Calculated properties

trigonal Cd2Zn2S3Se (P3m1, trigonal) | DFT (PBEsol) | cell length a 3.972 angstrom | length of lattice vector c 13.22 angstrom
orthorhombic Ba2LaAg3O7 (Pmmm, orthorhombic), N-for-O substitution (NO) (site 1 of 4), 7.14% N | DFT (PBE) | cell length a 4.057 angstrom | lattice constant b 4.231 angstrom | length of lattice vector c 12.46 angstrom | average distance from the dopant site to its nearest neighbor 2.004 angstrom | volume change per atom 0.141 %